ZnSe, Zr incorporated on the Zn sublattice, 1 in every 16 substituted by r²SCAN → net magnetic moment of the simulation cell (spin only) 1.926 μB, maximum site-projected spin moment 1.084 μB
Sc3Pd12Sb (space group P4/mmm, tetragonal), neutral Sc vacancy (site 2 of 2), 32-atom simulation cell by r²SCAN → mean radial displacement of the defect's first coordination shell (positive outward) -0.048 Å, largest displacement of a host atom 0.285 Å
ordered Mg0.125Cd0.875Se0.75Te0.25 (space group C2, monoclinic), neutral Cd-on-Te antisite defect, supercell size: 32 atoms, reference: pure elements by r²SCAN → formation enthalpy 2.95 eV
FeCoPd2(100) (space group I4/mmm, tetragonal), slab thickness = 7.5 Å by LDA → DOS near E_F (about ±0.2 eV) 1.032 states/eV per atom, degree of spin polarisation around E_F -69.42 %, maximum site-projected spin moment 3.130 μB
Bi5Se8 (space group F-43m, cubic), P incorporated on the Se sublattice (4-fold site), P doping level: 3.12% by PBEsol (remark: doubtful: the average over energy may be far from the value at the Fermi level itself, and can even change the other way) → DOS near E_F (about ±0.4 eV) 0.454 states/eV per atom
Sb5Se8 (space group F-43m), (001) surface, 11.7 Å film by HSEsol (remark: doubtful: it includes the strain energy of another functional's geometry) → E_surf 0.12 J m-2
ordered Sr0.75Ca0.25ZrO3 (space group P-42m, tetragonal) by rigid-ion Morse (force field) → average volume per atom 13.9 Å³ per atom
Fe5Rh (space group C2/m) by PBEsol → average volume per atom 11.7 Å³ per atom
Hf9TaNb2O3 (space group P-3m1) by r²SCAN → calculated band gap E_g 0.00 eV
ordered Cd0.75Hg0.25Se0.25Te0.75 (space group Cm, monoclinic) by Stillinger-Weber (force field) → B_0 45 GPa
tetragonal YNbO4(001) (space group I4_1/a, tetragonal), slab thickness = 13.6 Å by HSE12 (remark: doubtful: it includes the strain energy of another functional's geometry) → E_surf 0.88 J m-2
Y5Sn3(101) (space group I4/mcm, tetragonal), slab thickness = 10.8 Å by r²SCAN → average distance from each atom to its closest neighbor 3.094 Å, distance between the top and bottom atomic planes of the slab 9.481 Å, shortest interatomic distance d_min 2.999 Å
Nb5Te4 (space group I4/m, tetragonal) by r2SCAN+SOC (remark: doubtful: it includes the strain energy of another functional's geometry) → formation enthalpy -0.44 eV atom⁻¹
Nb2WSi2 (space group P4/mbm, tetragonal) by HSE06 (remark: doubtful: it includes the strain energy of another functional's geometry) → formation enthalpy -0.58 eV atom⁻¹
Al2B6N5P3 (space group P3m1, trigonal), Se incorporated on the P sublattice (site 1 of 3), Se doping level: 8.33% by PBEsol (remark: doubtful) → net magnetic moment of the simulation cell (spin only) 0.102 μB, maximum site-projected spin moment 0.001 μB
WIr, film with its surfaces parallel to the (110) planes, thickness ≈ 8 Å, indexed as {100} in the underlying cubic cell, Ni substituted for the outermost Ir by r²SCAN → E_vac − E_F 4.28 eV
Sc5Ru4In(110) (space group P4/mmm, tetragonal), slab thickness = 4.5 Å by HSE06 (remark: doubtful) → DOS near E_F (about ±0.2 eV) 0.544 states/eV per atom
B2 VRu (space group Pm-3m), Li substituting for V, 1 in 16 by r²SCAN → substitution energy E_sub -0.83 eV
PdNiAuIn2 (space group P3m1, trigonal) by HSE06 → DOS near E_F (about ±0.2 eV) 0.333 states/eV per atom
HfCu2(10-11) (space group P6/mmm, hexagonal), slab thickness = 15.6 Å by MACE-MPA-0 (machine-learned potential) → E_surf 1.46 J m-2
Fe6B2Si (space group Immm) by PBEsol → DOS near E_F (about ±0.4 eV) 1.013 states/eV per atom, degree of spin polarisation around E_F -12.95 %, maximum site-projected spin moment 1.655 μB
TiCoSi (space group P4/nmm, tetragonal), neutral Co vacancy, 24-atom simulation cell by LDA → DOS near E_F (about ±0.4 eV) 0.794 states/eV per atom
V2MoMn (space group P4/mmm), Cu substituting for Mn, 1 in 8 by HSE06 → DOS near E_F (about ±0.4 eV) 0.483 states/eV per atom
Cd2HgTe3 (space group Cmc2_1, orthorhombic) by SevenNet-0+D3(BJ) (machine-learned potential) → average volume per atom 35.0 Å³ per atom